With PBE, we obtain for HfZrNbN₃ in P3m1, No. 156 a lattice parameter a of 3.204 Å, a c-axis length of 7.805 Å, a volumetric mass density of 9.681 g/cm^3, an average nearest-neighbor distance of 2.241 Å, a minimum first-shell distance around N of 2.230 Å and a longest N bond length in the first coordination shell of 2.319 Å.

Calculations on Sn7ZnO8 in Cm (+2% uniaxial strain along [100], other dimensions held) with LDA (remark: doubtful: the k-points may have missed a band edge, or a crossing of bands) yield an electron band mass of 0.48 m_0.